Computed values

formula, space group, case, theory, remark, result
Si(100)-(2×1):Cl with one Cl on each dimer atom, -, "etch step Cl2(g) → Cl (near the surface, with no covalent bond to it) + Cl (on a further Si), with none of the surface's bonds parted (the first reaction of Cl2 near the Si-Ge back bond of (*Ge)SiCl3; once the site has reacted with 2 Cl2; Ge in place of two of the site's Si neighbours), periodic surface cell, 1.18 nm² in area", RPBE//r²SCAN+rVV10, not checked against measurements; includes the strain of a crowded layer; the product is barely a minimum, reaction energy from the separated reactants to the product 1.97 eV
"bare NiSi(010), in the setting Pnma, whose b is the shortest axis", -, "C atom (bonded to 2 H and 2 C) of intact adsorbed EtCOOH, coverage 0.89 per nm²", r²SCAN ΔSCF on r²SCAN+rVV10 geometries, "not checked against measurements; the thin slab distorts; the surface is metastable, as it has a lower form; at best metastable, as a reacted form is lower; a bond of the surface opens", "core-level C 1s binding-energy shift (relative to C bonded to 2 H and 2 C in gaseous EtCOOH, after adding the adsorbate-free surface's work function) -1.99 eV; initial-state part of the C 1s shift (relative to C bonded to 2 H and 2 C in gaseous EtCOOH, after adding the adsorbate-free surface's work function) 0.09 eV; final-state (screening) part of the C 1s shift (relative to C bonded to 2 H and 2 C in gaseous EtCOOH, after adding the adsorbate-free surface's work function) -2.08 eV"
amorphous Al2O3 with 7.2 OH per nm², -, "Mo(CO)6 adsorbed on a full inhibitor layer of 1,2,4-triazole (bound by triazole + OH* → C2H2N3* + H2O; 2.7 per nm²), 1.11 nm² cell", HSE06-D3(BJ)//r²SCAN+rVV10, not checked against measurements; one patch of a glass that a learned potential made; the slab has a lower form, "molecular adsorption energy, E(surface + molecule) − E(surface) − E(molecule) -0.85 eV"
H-terminated Ge(110) (one H per surface Ge atom), -, "etch step (*Ge)(*GeH)2GeH + HF(g) → (*Ge)(*GeH)GeHF + *GeH2 (HF breaking the Ge-Ge chain bond), simulation box with 1.36 nm² in-plane area", r²SCAN+rVV10, this method missed its lab check on barriers, "E(TS) − E(adsorbed reactants) 1.91 eV; transition-state energy relative to the separated reactants 1.75 eV; Ea,rev 1.20 eV"
zinc-blende GeSi, F-43m, Sc on Ge's site, r²SCAN with HSE06 band edges, a further charge may be stable; this method missed its lab check, maximum stable charge state 0.00 e; lowest thermodynamically stable charge state -1 e
reaction between surface-bound MoO₂Cl₂ and one hydrogen adatom that leaves MoO₂Cl and HCl adsorbed on the Si-terminated (101̄1) face of hexagonal MoSi₂, -, -, RPBE//rev-vdW-DF2, this method puts whole depositions too far uphill, "surface reaction energy ΔE, each adsorbate in its own cell 0.72 eV"
RuAl thermal ALD (Ru(acac)3/purge/Al(CH₃)₃/purge) on the Al-terminated (100) surface of RuAl, -, "doses: 10 Pa for 2 s then 100 Pa for 10 s, with 5 s purges, acac: acetylacetonate", a mean-field microkinetic model on r²SCAN+rVV10//rev-vdW-DF2 (worse than guessing on published processes), "this model missed its lab check; the model has no sink for the precursor's carbon, so any that stays limits growth; saturation is unsure, as dense layers rebuild the surface; no growth of RuAl, with solid C favoured; that may be false, as this functional puts deposition too far uphill", net areal density of Al atoms added per cycle at 100 °C 0.00 atoms/nm²; net areal density of Ru atoms added per cycle at 100 °C 0.00 atoms/nm²
rutile MgF2, P42/mnm, Y on Mg's site, DD-RSH-CAM, a lower state may be missing; this method missed its lab check on levels, emission FWHM at 300 K for hole capture in charge state 0 0.82 eV
a-In–Ga–Zn–O with cation ratio In:Ga:Zn = 10:1:1, -, "In atom (with a share of the trapped electrons; neighbours O at 2.19, 2.23, 2.27, 2.34 and 2.53 Å; nearest metal In at 2.77 Å; 3.47 Å from the defect) at interstitial H (charge -1; as a hydroxyl; nearest metals In at 2.5 Å, In at 2.6 Å, In at 2.8 Å, In at 2.8 Å and Zn at 3.4 Å)", r²SCAN, "such values missed their lab check, which had only other elements; a learned potential made the glass; it may ionize in a larger cell; metals trap two of the electrons, and in HSE06 such forms are almost never as stable as charge +1", quadrupole coupling constant C_Q of ¹¹⁵In -170 MHz; electric field gradient asymmetry parameter 0.71
"hydroxylated monoclinic HfO₂(1̄11) surface (2.3 terminal OH/nm², 2.3 bridging OH/nm²)", -, "Mo atom (bonded to 2 O and 2 Cl, and to 2 O of the surface) of intact adsorbed MoO2Cl2, adsorbed at a surface density of 0.76 × 10¹⁴ per cm²", PBEsol ΔSCF on r²SCAN+rVV10 geometries, "its lab check passed, but had no case like this; its calibration, in a metal, may not carry over; less sure, as electrons probably drifted into a level that the hole pulls down; functionals disagree widely; less sure for a transition metal in a compound", binding energy Eb of the molybdenum 3d5/2 level with respect to the vacuum level of the surface without adsorbates (calibrated to one measured line) 237.00 eV
amorphous InGaZnO4 (cooled at 270 K/ps), -, "O atom (bonded to 1 In and 3 Ga at 1.86 to 2.62 Å), defect-free, quenched sample 4", r²SCAN, "such values missed their lab check; a learned potential made the glass; the sign means little, as η is near 1", electric quadrupole coupling constant C_Q of the O-17 nucleus -3.44 MHz; electric field gradient asymmetry parameter 0.92
aqueous [Co(CH₄N₂O)(H₂O)₅]²⁺ ion, -, "octahedral, quartet, ligand bound by 1 carbonyl O; ligand, in any protonation state: urea", ωB97M-V/SMD//B3LYP-D4 with no outer waters, -, orbital energy of the HOMO -10.342 eV; E(LUMO) (may correspond to a diffuse state) 0.378 eV; continuum solvation energy -848.2 kJ/mol; dipole moment about the center of mass 7.07 D
B at the Σ5 (310)[001] symmetric tilt grain boundary in bcc Mo, -, "interstitial, 3.19 solute atoms/nm²", PBEsol + Landauer transport, the same calculation in r2SCAN missed its lab check on pure metals' clean boundaries; the solute changed the boundary's structure, added area-specific resistance vs. the undoped boundary 0.261 fΩ m²; specific resistance 0.897 fΩ m²; mean electron reflectivity 53.2 %; specific Landauer conductance (per unit area) 0.5931 ×10¹⁵ S/m²
gas-phase dissociative electron attachment e⁻ + Mo(EtCp)2H2 → Mo(EtCp)H2 + EtCp⁻, -, -, ωB97M-V//ωB97X-D3(BJ), not checked against measurements, reaction threshold energy from thermochemistry at 0 K 3.24 eV
cubic molybdenum silicide Mo₃Si, "Pm3̄n, no. 223", "single Mo self-diffusion hop by the vacancy mechanism, jump vector (0, 0, 0.5) in fractional coordinates, jump length 2.44 Å", LAK + a wind-force scattering model, the same calculation in r2SCAN missed its lab check; the calculated sign isn't robust; its sign is often wrong in transition metals, "electron-wind parameter K = ρZ_wind for I ∥ jump vector, counted negative when the wind drives the atom along the electron flow 11 μΩ·cm"
tetragonal zirconium oxide ZrO₂, "P4₂/nmc, no. 137", Ir_Zr, HSE06, -, Ir–O nearest-neighbour bond length for charge +7 1.79 angstrom; off-centre displacement of the Ir atom at charge +7 0.05 angstrom; Ir–O nearest-neighbour bond length for charge +6 1.80 angstrom; off-centre displacement of the Ir atom at charge +6 0.07 angstrom; Ir–O nearest-neighbour bond length for charge +2 1.88 angstrom; off-centre displacement of the Ir atom at charge +2 0.43 angstrom
Ruddlesden-Popper Ba2ZrO4, -, "(001) film at -2% biaxial strain, space group I4/mmm, the ideal Ruddlesden-Popper cell's axes a ≤ b", PBEsol, the same calculation in r2SCAN+rVV10 missed its lab check; its symmetry isn't settled; r2SCAN+rVV10 missed a lab check of how strain shifts anatase's soft mode, soft-mode frequency (E ∥ a) 111 1/cm; frequency of the soft mode polarized along b 111 1/cm; soft phonon frequency for polarization along c 149 1/cm; soft-mode fraction of the ionic dielectric constant along a 0.61; relative weight of the soft mode in the phonon part of the permittivity (E ∥ b) 0.61; Δε_soft/ε_ion along c 0.52
L12 Zn₃Nb, -, "(001) surface orientation, [100] transport direction, no grain boundaries, purely diffuse surface scattering", r²SCAN + a Boltzmann size-effect model, not checked against measurements; its bulk resistivity comes from a calculation that missed its lab check, "line resistivity at 295 K (5 nm CD, aspect ratio 1) 44.2 μΩ·cm; line resistivity at 295 K (10 nm CD, aspect ratio 1) 27.7 μΩ·cm; line resistivity at 295 K (20 nm CD, aspect ratio 1) 19.2 μΩ·cm"
polar orthorhombic (Pca21) HfO₂ with Gd on 3.12% of the cation sites and F on 1.56% of the anion sites, -, "fully relaxed, single Hf₃₁GdO₆₃F SQS", r²SCAN+rVV10, -, "εr^S (static, mean) 20.9; static dielectric tensor component ε11 at fixed strain, with 1 along the long axis a 18.6; clamped static relative permittivity along b 22.6; εc at fixed strain (static, polar axis) 21.5"
gas-phase dissociation CuCl(SMe2)⁻ (rearranged) → Cu(SMe2) + Cl⁻, -, -, ωB97M-V//ωB97X-D3(BJ), not checked against measurements; the double hybrid and the other functionals disagree, dissociation energy at 0 K 2.49 eV
Co at the Σ13 (510)[001] symmetric tilt grain boundary in fcc Cu, -, one solute atom per 0.98 nm², r²SCAN, not checked against measurements, "surface segregation energy from a substitutional site in bulk Cu, solute at its most stable site on either fracture surface (negative if bound) 0.02 eV"
intermediate on the gas-phase potential energy surface for IrCl(CO)₃ + Si₂H₆ → Ir(SiH₃)(CO)₃ + SiH₃Cl, -, "singlet, whose only reacting bonds are the old Ir-Cl and the new Ir-Si, off the path", r²SCAN-D4//ωB97X-D3(BJ), not checked against measurements, enthalpy at 298 K with respect to the infinitely separated reactants -89.2 kJ/mol
HfF4(100) with one added HfF4 unit, -, "reaction HfCl3* + F* + SiCl4(g) → HfCl4* + SiFCl3(g) at the added Hf atom (originally bonded to 6 F), 1.52 nm² cell", r²SCAN+rVV10, not checked against measurements; a state may be metastable, reaction energy of the ligand uptake step -0.12 eV
2H-WSe2 (P63/mmc) with Nb on 12.5% of the W sites (2.0×10²¹ cm⁻³), -, "bulk layered crystal, periodic array of neutral dopants, at the undoped r2SCAN+rVV10 lattice, no spin-orbit coupling", LAK on r²SCAN+rVV10 geometries, not checked against measurements, magnetic moment per dopant atom 0.21 μB; magnetic moment of the niobium atom 0.03 μB; magnetic moment on the atoms neighboring Nb 0.01 μB